DFT results

With SCAN, we obtain for ZrHf2CN2 (space group I4/mmm, #139) a formation energy of -1.72 eV per atom.